Simulation summary

When HfZrTiSe5S in #8 is calculated with HSE06+D3(BJ), the computed band gap E_g is 0.5 eV.
We ran r²SCAN+D3(BJ) on InSiTe3 in #162 (under uniaxial strain of -0.8% in the [1-100] direction) and found that its average volume per atom is 31 Å³ per atom.
When RbNaIn2Si2 in #99 is calculated with PBEsol, the E_f is 0.0 eV per atom.
We ran PET-MAD-S 1.6+D3(BJ) (machine-learned potential) on B5N4Sb in #82 and found that its lowest zone-center optical phonon frequency (negative if imaginary) is 292.8 1/cm.
We ran r2SCAN on Hf2VPt in #225 and found that its density is 14.06 g/cm^3, its mean distance to the closest neighbouring atom is 2.849 Å, its length of lattice vector a is 6.580 Å and its ⟨d⟩ from the V site to its 8 NNs is 2.849 Å.
We ran HSE06 on NaCaLaBr6 in #143 (lattice fixed to that of NaSrLaBr6) and found that its computed smallest valence-to-conduction band gap at the same k-point is 5.133 eV.
We ran HSE06 on Sr2CaNi3Si6 in #12 and found that its average volume per atom is 18 Å³ per atom.
When Mn2PtPd in P4/mmm is calculated with PBEsol (remark: not the ground state), the bulk elastic modulus is 166 GPa.
When Mg2Hg2S3Se in #160 ((11-20) biaxial strain, ε = -3%) is calculated with HSE06, the computed band gap E_g is 1.1 eV.
We ran PET-OMat-S (machine-learned potential) on Ta4GaSiN2 in #187 (remark: without LO-TO splitting) and found that its ω_max(Γ) is 600 1/cm.
When NbNi2 in #69 is calculated with SG4, the average volume per atom is 13 Å³ per atom.
We ran PBEsol on YCuMnGe2 in #119 (under uniaxial strain of -1.5% in the [110] direction) and found that its net magnetization is 0.6 μB per atom.